Simulation summary

| crystal | space group | case | theory | remark | result |
|---|---|---|---|---|---|
| diffusion of subsurface H toward the Al-terminated Al3Ti(110) surface | - | H coverage 1.4 atoms/nm², from the most stable site at 2.15–4.3 Å depth to the most stable subsurface site up to 2.15 Å deep, tunneling neglected | r²SCAN+rVV10 + harmonic transition-state theory on rescaled rev-vdW-DF2 geometries and vibrations | not checked against measurements | log₁₀ rate constant (s⁻¹) at 200 °C 10.4; log₁₀ rate constant (s⁻¹) at 300 °C 10.8; log₁₀ rate constant (s⁻¹) at 400 °C 11.1 |
| vacant O site near the boundary between non-crystalline Al2O3 and non-crystalline InGaZn4O7 | - | layer: amorphous Al2O3, distance from interface 2: 3.0 Å, bonded atoms: 3 Al | HSE | one site in one model | net spin moment, q = 0 0.00 μB; smallest Al-Al interatomic distance across the vacant site (charge state 0) 2.85 Å |
| methylated amorphous SiO2 (a model of SiOCH), with 2.8 Si-CH3 and 1.4 OH per nm² | - | reaction [C4H9O3P]H* + RuO4 → [C4H9O3P]ORuO2(OH)* at a full inhibitor layer of butylphosphonic acid (bound by BuPO3H2 + OH* → PC4H10O3* + H2O; 0.7 per nm²), 1.45 nm² cell, gas at 10 Pa | transition-state theory on HSE06-D3(BJ)//r²SCAN+rVV10 | not checked against measurements; one patch of a glass that a learned potential made; the slab may have a lower form; with estimated vibrations | Arrhenius parameter E_a for the rate constant from the adsorbed state at 250 °C 0.91 eV; log10 of the forward rate constant from the adsorbed state (s⁻¹) at 250 °C 3.6; log10 of the reverse rate constant in s⁻¹ at 250 °C -11.8; log10 of the reaction probability per surface collision at 250 °C -8.3 |
| clean (110) facet of W | - | reaction [C4H7O]* + HfCl4 → Cl* + [C4H7O]HfCl3* at a full inhibitor layer of butanoic acid (bound by nPrCOOH → C4H7O* + O* + ½ H2; 4.0 per nm²), surface cell area 1.48 nm², p = 10 Pa | transition-state theory on r²SCAN+rVV10 | not checked against measurements; the product can fall back, so it assumes a further step that takes 1 s; with estimated vibrations | log₁₀ of the net reaction rate per surface site (s⁻¹) at 150 °C, side reactions ignored -6.7; log₁₀ of the net reaction rate per surface site (s⁻¹) at 250 °C, side reactions ignored -6.9; log₁₀ of the net reaction rate per surface site (s⁻¹) at 350 °C, side reactions ignored -8.0 |
| amorphous indium gallium zinc oxide with an atomic ratio of In:Ga:Zn = 1:2:1 | - | Zn atom (neighbours O at 1.92, 1.96, 1.97 and 2.10 Å; nearest metal Ga at 2.89 Å; 4.57 Å from the defect) at an O vacancy (charge +1; the missing O was bonded to 1 In and 2 Ga; nearest metals Ga at 1.7 Å, In at 2.7 Å, Ga at 2.9 Å, Ga at 3.0 Å and Zn at 3.1 Å) | HSE06 on r²SCAN geometries | not checked against measurements; a learned potential made the glass; the isotropic part lacks core polarization; this form is never the stable one in HSE06 | isotropic ⁶⁷Zn hyperfine coupling constant 9.6 MHz; smallest-magnitude principal component of the zinc-67 hyperfine interaction 8.9 MHz; zinc-67 principal hyperfine parameter A of intermediate magnitude 9.1 MHz; principal value of A(⁶⁷Zn) with the largest magnitude 10.8 MHz |
| amorphous Ga-Zn mixed oxide with a molar Ga-to-Zn ratio of 1:1 | - | Zn atom (bonded to 4 O; 3.12 Å from the defect) at interstitial H (charge -1; as a hydroxyl; nearest metals Ga at 2.5 Å, Ga at 2.5 Å, Zn at 2.5 Å, Zn at 2.6 Å and Zn at 2.8 Å) | r²SCAN | not checked against measurements; a learned potential made the glass; metals trap two of the electrons, and in HSE06 such forms are almost never as stable as charge +1; without the cell's charged background, about 0.2 eV higher per unit of positive charge; with the core hole its sign may differ | Zn 1s binding energy shift in the initial-state approximation, relative to the Zn mean in the pristine film -0.15 eV; change in the atom's initial-state Zn 1s binding energy on introducing the defect 0.04 eV |
| diamond cubic Si | Fd-3m | C on Si's site next to interstitial C, in its lowest form at each charge | HSE | the spin is unsure | defect relaxation volume for q = 0 -6.8 Å³; lowest (most negative or least positive) strain derivative of the formation energy among defect orientations, (001) biaxial tension, q = 0 -34 meV/%; maximum dE_f/dε over defect orientations for biaxial tensile strain in the (001) plane, charge state 0 225 meV/%; strain sensitivity of the defect formation energy under [110] uniaxial tensile stress, signed minimum over orientations (q = 0) -16 meV/%; maximum ∂E_form/∂ε over orientations, uniaxial tension along [110] with lateral relaxation, charge state 0 105 meV/% |
| CuAl | C2/m | (110) surface, outer planes as cut: Cu/Cu/Al/Cu at depths of 0.0/0.4/0.6/1.0 Å, axes: 12.1 × 4.1 × 6.9 Å | r²SCAN+rVV10//rev-vdW-DF2 | not checked against measurements | specific surface energy (at mid-range chemical potentials) 2.10 J m-2 |